{"formula": "wurtzite GaN co-doped with Mg (4.17% of cation sites) and Zr (4.17% of cation sites)", "case": "stress-free, one quasi-random Ga44Mg2Zr2N48 cell", "xc": "r²SCAN+rVV10", "remark": "not checked against measurements", "electromechanical coupling coefficient k_t² [%]": 2.6}
{"formula": "β-Si3N4(0001) with surface densities of 6.0 NH2/nm² and 6.0 NH/nm²", "case": "etch step (*N)2(*NH)Si(NH2) + HF(g) → (*N)(*NH)SiF(NH2) + *NH (HF breaking the Si-N back bond (to *N)), 1.50 nm² cell", "xc": "r²SCAN+rVV10", "zero-point vibrational energy correction to the barrier from the adsorbed state [eV]": -0.01, "ZPE correction to the transition-state energy (vs. separated reactants) [eV]": 0.07, "zero-point vibrational energy correction to the adsorption energy before reaction [eV]": 0.08}
{"formula": "sinoite (Si2N2O)", "case": "oxygen-site vacancy, net spin 1 μB at charge +1 and 0 μB at charge 0", "xc": "DD-r²SCAN", "remark": "one charge is never the lowest (negative U); such values missed their lab check", "photon energy of vertical emission on electron capture at charge +1, if radiative [eV]": 4.09, "vertical absorption energy for exciting an electron from the defect at charge 0 to the conduction band [eV]": 7.63, "vertical luminescence energy for valence-band hole capture, initial defect charge 0 [eV]": 0.42, "vertical optical transition energy for hole ionization at q = +1 [eV]": 3.96}
{"formula": "tetragonal (P42/nmc) Hf0.5Zr0.5O2 with Y on 12.5% of the cation sites and compensating vacancies on 3.12% of the O sites", "case": "clamped to the polar phase's (001) plane at 0% biaxial strain, in its own lowest orientation, one quasi-random Hf14Zr14Y4O62 cell", "xc": "r²SCAN+rVV10", "remark": "not checked against measurements; the tetragonal cell is distorted, and is tetragonal only on average", "shortest lattice parameter of the pseudocubic cell [Å]": 5.079, "length of the middle pseudocubic axis [Å]": 5.113, "longest pseudocubic lattice parameter [Å]": 5.255}